| Crystal | Space group | System | Theory | Remark | Result |
|---|---|---|---|---|---|
| Li2Cu2SiTe4 | Pnma | - | r2SCAN meta-GGA | - | formation energy per atom -0.42 eV/atom |
| BaCu6Al5 | I-42d | face: (1 0 1) | r2SCAN meta-GGA | - | minimum surface energy among terminations of the (101) plane 0.79 J/m2; work function Φ of the (101) surface (lowest-energy termination) 2.96 eV |
| Dy15AsO24 | R3 | - | HSEsol | 4f levels left out | computed bandgap 4.24 eV |
| ZrCuHg | Pnma | - | r2SCAN meta-GGA | - | total magnetic moment per atom 0.00 μ_B/atom |
| Nb11RuSi24 | C222 | element: Ru | r2SCAN, harmonic | - | min ω_opt(Γ) (r2SCAN, < 0 if imaginary) 104 cm^-1; max. phonon frequency at q = 0 (r2SCAN, without NAC) 413 cm^-1; lowest r2SCAN phonon frequency at zone-boundary points q = G/2 (negative if imaginary) 92 cm^-1; frequency of the most unstable phonon mode from r2SCAN (negative, or 0 if all modes are stable) 0 cm^-1; maximum phonon frequency (r2SCAN) 414 cm^-1; centre of gravity of the r²SCAN vibrational density of states 271 cm^-1 |
| Sr6P3N | R-3 | - | r2SCAN+rVV10 | - | total magnetic moment per atom 0.00 μ_B/atom |
| Li4In6Se11 | C2 | arsenic substitutional on selenium | the study of a defect (r2SCAN+rVV10, along one configuration coordinate) | - | acceptor-related photoluminescence bandwidth (room temperature) 0.33 eV; total Huang-Rhys (HR) factor of the defect centre 14.9 |
| ordered SnTe0.5Se0.5 | Pmc2_1 | - | optB88-vdW | - | theoretical density 5.96 g/cm^3; signed distance to the hull of all other phases (positive above) 29 meV per atom |
| CsBaBi2Nb3O12 | R32 | - | r2SCAN, harmonic | - | min ω_opt(Γ) (r2SCAN, < 0 if imaginary) 50 cm^-1; max. phonon frequency at q = 0 (r2SCAN, without NAC) 865 cm^-1; lowest r2SCAN phonon frequency at zone-boundary points q = G/2 (negative if imaginary) 19 cm^-1; frequency of the most unstable phonon mode from r2SCAN (negative, or 0 if all modes are stable) 0 cm^-1; maximum phonon frequency (r2SCAN) 876 cm^-1; centre of gravity of the r²SCAN vibrational density of states 317 cm^-1 |
| Mg2RhSi | P6_3/mmc | - | r2SCAN meta-GGA | - | mean formation energy of a set of vacancies 1.61 eV |
| Bi2TeS2(301) surface | Pnma | - | r2SCAN+rVV10 | - | E_surf 0.26 J/m2 |
| holmium titanate pyrochlore | - | - | r2SCAN meta-GGA | - | G 114 GPa; tensile modulus 289 GPa |
| Rb4Sr2ZrNbO7N | P1 | - | r2SCAN meta-GGA | - | ion-clamped dielectric constant (r²SCAN) 3.06 |
| La3Co4Si2B2Br | Amm2 | - | r2SCAN meta-GGA | with most of the surface rearranged | degree of elongation of the equilibrium particle shape 1.03; flatness of the minimum-surface-energy crystal shape 4.13; largest {hkl} Wulff area fraction 65 %; surface energy weighted by Wulff facet area fractions 0.68 J/m2; formation energy at a particle size of 5 nm -0.573 eV/atom; particle sphericity from the Wulff construction 0.68 |
| Zn2Fe3RhO8 | P4_332 | - | r2SCAN+U | - | formation energy per atom -1.60 eV/atom |
| LuCuSe2(101) surface | Pnma | - | r2SCAN meta-GGA | - | E_surf 0.43 J/m2 |
| Sr4ThO4N(110) surface | I4/mmm | - | r2SCAN+rVV10 | - | E_surf 0.74 J/m2 |
| Ta5N6 | P6_3/mcm | - | r2SCAN meta-GGA | - | G 179 GPa; tensile modulus 449 GPa |
| CsNb19Sb5Te4 | P4mm | - | r2SCAN+rVV10 | - | formation energy per atom -0.25 eV/atom |
| LiTlHgZnS4 | I-4 | - | HSE06 hybrid DFT | - | computed minimum direct energy gap 1.71 eV |
| Pt4In | P4/m | - | r2SCAN meta-GGA | - | bulk modulus B0 229 GPa |
| La2AlGeO6 | C2/m | - | r2SCAN meta-GGA | - | theoretical density 6.55 g/cm^3; signed distance to the hull of all other phases (positive above) 254 meV per atom; energy of cohesion 6.19 eV/atom; density of states at the Fermi energy 0.04 per eV per atom |
| Ba3CaMgSi2N6 | P-1 | - | an estimate of Ce³⁺'s light (r2SCAN+U ΔSCF and a learned potential's force constants, scaled to measurement) | - | estimated Eem (Ce³⁺, 5d→4f) 1.00 eV |
| Ti19Ge2S36 | P-3m1 | - | r2SCAN meta-GGA | the magnetic order is undecided | total magnetic moment per atom 0.02 μ_B/atom |